Calculated properties

Al1 Pd2 Zn1 (No. 123)
functional: r²SCAN
bulk elastic modulus: 163 GPa